Computed values

orthorhombic Al2GaLa2As(010) surface (Imm2), 8.7 Å slab; DFT (r2SCAN) (remark: doubtful: it includes the strain energy of another functional's geometry); specific surface energy 1.04 J/m2
trigonal AlCuAg(11-20) surface (P3m1), 4.2 Å slab; DFT-PBEsol; specific surface energy 1.35 J/m2
chalcopyrite LiGaTe2 (I-42d), (110) surface, 9.1 Å film; CHGNet 0.3.0 (machine-learned potential); specific surface energy 0.18 J/m2
monoclinic ZnCdSe2(010) surface (Cm), 8.3 Å slab; DFT-PBEsol; specific surface energy 0.30 J/m2